## bare Si(100), with buckled dimers (p(2×2)), gain peak (mostly the umbrella of CH3 bonded to N) in the infrared difference spectrum (after less before, reacting groups only, field normal to the surface, 20 cm-1 line width) of the step SiMe3(NMe2) → SiMe3* + NMe2*, 1.2 nm² cell
r2SCAN+rVV10 results
remark: the product may have lower forms
harmonic vibrational frequency: 1453 cm-1

## SiO2(101) (α-cristobalite, 4.9 single silanols/nm²), band of the Si-O stretch of OH bonded to Si (mixed with the bend of OH bonded to Si; motion of the slab's own bonds; 4 modes per cell) at the reacting site before the step O-H* + HfCp(NMe2)3 → O-Hf(C5H5)(NMe2)2* + HNMe2, 1.6 nm² per periodic cell
rev-vdW-DF2 results
remark: such values missed their lab check in r2SCAN+rVV10
harmonic band position averaged over modes with intensities as weights: 886 cm-1